A surface Al atom (bonded to 3 N, and to Cl of the adsorbate; 1.7 Å below the adsorbate-free surface's top heavy atom) beside reacted AlMe2Cl (split into C2H6Al (on Al and F) and Cl (on Al)) on AlN(0001) with a 3:4 ratio of adsorbed F to top-layer Al (1.00 nm⁻² coverage) was studied in HSE06 ΔSCF on r²SCAN+rVV10 geometries (remark: its lab check passed, but had no case like this; the slab has an unscreened polarization field; the slab's own field lowers the top's lines by roughly 0.55 eV against the substrate's; other products may be lower), where its Al 2p3/2 BE shift from the substrate signal equals -0.13 eV. Within ωB97M-V//ωB97X-D3(BJ), the gas-phase dissociation GaH(NMe3) → GaH + NMe3 (remark: not checked against measurements) is found to have an energy required to break the bond at T = 0 K of 0.57 eV. Within PBEsol on rescaled r²SCAN geometries, an extra H atom in amorphous TaN (in one cell, at the most stable site, with nearby atoms Ta 1.86, Ta 1.92, N 2.23 Å away, without zero-point energy) (remark: not checked against measurements; a learned potential made the glass) is found to have an E_sol (most stable site, per atom, vs. H₂ gas) of -0.32 eV. Within RPBE on rescaled r²SCAN geometries, interstitial O (Oᵢ) in ditantalum nitride [P3̄1m] (energetically most favorable site, O supplied by H₂O precursor, H₂ given off) (remark: not checked against measurements) is found to have a solution energy E_sol excluding zero-point energy of 1.30 eV and a solution energy including r2SCAN zero-point energy of 1.09 eV. Within HSE06 (partly with r²SCAN force constants) + T-matrix and Boltzmann transport, vanadium incorporated on the Si sublattice in β-silicon nitride (1 × 10^20 defects per cm^3, each with charge -1 and 2 unpaired electrons, no scattering by free carriers, mean over crystal directions) (remark: the same calculation in r2SCAN missed its lab check on dopants that give free carriers; the defect's scattering is probably a little low; leaves out scattering by the defect's spin or reorientation; this method makes the pure crystal's conductivity far too high) is found to have a κ_L (300 K, boundary MFP 20 nm) of 17.4 W/m·K, a κ_L (300 K, boundary MFP 100 nm) of 31.9 W/m·K and a κ_L (300 K, boundary MFP 1000 nm) of 53.2 W/m·K. the gas-phase dissociative electron attachment e⁻ + RuCp(allyl)(CO) → RuCp(allyl)⁻ + CO was studied in PBE0-D3(BJ)//ωB97X-D3(BJ) (remark: not checked against measurements), where its thermodynamic energy threshold E_thr at 0 K equals 1.59 eV. the reaction SiI* → I* + Si* on Si-terminated CoSi2(111) was studied in r²SCAN+rVV10//rev-vdW-DF2 (remark: the same calculation in rev-vdW-DF2 missed its lab check), where its reaction barrier measured from the adsorbed reactant equals 0.73 eV. Within PBEsol (partly with r²SCAN force constants) + T-matrix and Boltzmann transport, Be incorporated on the Zn sublattice (BeZn) in wurtzite zinc oxide (charge state 0, defect concentration 1×10²⁰ cm⁻³, T = 300 K, within the RTA) (remark: the same calculation in r2SCAN missed its lab check) is found to have a phonon frequency at 50% thermal conductivity accumulation of 1.9 THz and a mean free path below which phonons carry 50% of the heat of 140 nm.